Simulation summary

DFT-HSE06 run on orthorhombic ordered Cd₀.₇₅Hg₀.₂₅Te (space group Amm2) (remark: doubtful: it includes the strain energy of another functional's geometry) finished: E_mix (ref. CdTe and HgTe, both P42/mnm) = 2.047 meV per atom